Crystal; Symmetry; Case; Method; Remark; Result
an extra Re atom in amorphous Ni55W45; -; relaxed from the largest voids, mean over sites; r2SCAN; "not checked against measurements; a learned potential made the glass"; E_sol vs. bulk Re 0.19 eV
oxidative addition IrCl(CO)2(g) + HI(g) → IrHClI(CO)2(g); -; -; CCSD(T)//ωB97X-D3(BJ); the same calculation in ωB97M-V missed its lab check on transition metals' reaction enthalpies; reaction enthalpy ΔH_r (298 K) -124.1 kJ/mol
perovskite SrTiO3 with 4 Sr replaced by Ba in a supercell of 8 formula units; -; one quasi-random cell, (110) film clamped to the lattice of SrRuO3, space group Ama2, pseudocubic axes a ≤ b, single domain at 0 K and fixed strain; LDA; "the same calculation in r2SCAN+rVV10 missed its lab check; functionals disagree over twofold along one direction; functionals give different space groups; for one orientation of the dopants; the cell is polar, so this may be a frozen ferroelectric's response; omits the quantum motion that keeps real SrTiO3 non-polar"; "minimum principal static relative permittivity 149; median eigenvalue of the static permittivity tensor ε_s 182; largest principal zero-frequency dielectric constant 288"
cubic yttrium oxide; -; vanadium dopant on an Y site, on the Y site with 6 O neighbours at a mean 2.28 Å, net spin 1 μB at charge +3 and 0 μB at charge +2; DD-r²SCAN; such values missed their lab check; emission FWHM at 0 K for electron capture in charge state +3 0.56 eV
4H-SiC slab with SiO2-covered polar surfaces; -; "Si atom (bonded to 3 O at 1.60 to 1.61 Å and 1 F at 1.60 Å; bonded to the added F; 2.6 Å into the amorphous SiO2 from the interface at the Si face (0001) of 4H-SiC) at an O vacancy with added F (charge 0; spin moment 1 μB; 1.0 Å into the amorphous SiO2 from the interface at the Si face (0001) of 4H-SiC) in a stack"; r²SCAN ΔSCF on HSE06 geometries; "atoms' shifts narrowly missed their lab check; one small model of the interface; the mean of any spin-split line; the frozen core made Si's shifts 12% too large in test molecules"; Si 2p binding energy shift with respect to the same atom without the defect 0.75 eV
bare Co(0001); -; "surface Co atom (bonded to 9 Co, and to Ta of the adsorbate; 0.2 Å below the adsorbate-free surface's top heavy atom) beside the adsorbed product of the step TaCl5 → TaCl4* + Cl*, coverage 1.19 per nm²"; r²SCAN on r²SCAN+rVV10 geometries; the product may have lower forms; "ground-state Bader charge of Co -0.45 e; Bader charge on core-ionised Co, counting the hole's positive charge -0.46 e; local spin moment m_s(Co) in the ground state 1.17 μ_B; spin moment on the cobalt atom in the core-hole final state 0.16 μ_B"
Ta at the (221)[1-10] Σ9 STGB of fcc Rh; -; substituting for Rh, 4.62 solute atoms per nm²; LAK + Landauer transport; "the same calculation in r2SCAN missed its lab check on pure metals' clean boundaries; may not be converged"; "excess specific resistance relative to the clean boundary 0.238 fΩ m²; RA product 0.634 fΩ m²; average electron reflection coefficient 59.1 %; G/A (Landauer) 0.9318 ×10¹⁵ S/m²"
bare Ir(111); -; band of the antisymmetric C-H stretch of CH3 bonded to Pt (6 modes per cell) at the reacting site after the step Pt(MeCp)Me3 → C9H15Pt* + H* (Pt(MeCp)Me3 dissociates at a C-H bond of the ring's methyl), 1.0 nm² cell; rev-vdW-DF2; "not checked against measurements; the product may have lower forms"; IR intensity per cell from the dynamic dipole normal to the surface 41 km/mol
bare Ta(110) surface; -; Cl atom (bonded to 3 Ta of the surface) of the adsorbed product of the step BCl3 → BCl2* + Cl*, coverage 0.81 per nm²; RPBE ΔSCF on r²SCAN+rVV10 geometries; "not checked against measurements; the product may have lower forms"; BE(Cl 2p3/2) + Φ(adsorbate-free surface) − BE(Cl 2p3/2, Cl bonded to B in BCl3 gas) -2.39 eV
tetragonal titanium dioxide (TiO2); P42/mnm; rutile-type structure, in tension along [110], other stresses relaxed; r2SCAN; "past the first instability in r2SCAN; on a coarse k-mesh that may miss the band edges"; energy gap E_g at the strain of maximum r2SCAN stress 2.27 eV
low-cristobalite SiO2(101) (single-silanol coverage: 4.9 nm⁻²); -; "band of the rock of CH3 bonded to C (mixed with the skeletal bend at C bonded to three C and O; skeletal bend at Hf bonded to two Cl and three O; the 5th highest in wavenumber of 5 such; one mode per cell) at the reacting site after the step O-HfCl3* + tBuOH → O-HfCl2(OtBu)* + HCl (earlier: HfCl4 binds at O-H and loses Cl as HCl), 1.6 nm² cell"; r²SCAN+rVV10; "such values missed their lab check in r2SCAN+rVV10; the product may have lower forms"; "harm. freq. 464 cm-1; vibrational wavenumber in the harmonic approximation with hydrogen exchanged for deuterium 397 cm-1"
4H-silicon carbide; -; O interstitial defect adjacent to Si on the C site, in its lowest form at each charge; HSE06; "its two charges lie on unlike sites or axes; not checked against measurements"; "thermodynamic transition level ε(0/-2) relative to the valence band maximum at a hydrostatic volumetric strain of -1.5% 2.813 eV; thermodynamic transition level ε(0/-2) relative to the valence band maximum at a hydrostatic volumetric strain of +1.5% 2.775 eV; Fermi level above E_V at which the stable charge state changes between 0 and -2, with -2% biaxial strain in the (001) plane 2.643 eV; ε(0/-2) − E_VBM for the lowest-energy orientation under [100] uniaxial stress at -1% strain 2.752 eV; ε(0/-2) − E_VBM for the lowest-energy orientation under [100] uniaxial stress at +1% strain 2.799 eV"